Within PBE, KLaTi2O6 in I-42m, no. 121 is found to have a lattice constant a of 5.532 Å, a lattice constant c of 7.937 Å, a density of 5.055 g/cm³, a mean distance to the nearest neighbour of 2.104 Å and a shortest distance between two atoms of 1.979 Å.
ordered Sn0.5Ge0.5Sb2Se4 in Cm, no. 8 was studied in PET-OMat-S+D3(BJ) (machine-learned potential), where its volume equals 26 Å³/atom.
Within SevenNet-l3i5 (machine-learned potential), ordered CeSn0.5Si0.5O4 in I-4m2, no. 119 is found to have a volume of 14 Å³/atom.
The (10-11) facet of Sc2O3 in R-3c, no. 167 (8.8 Å film) was studied in PBEsol, where its ionization energy equals 5.7 eV.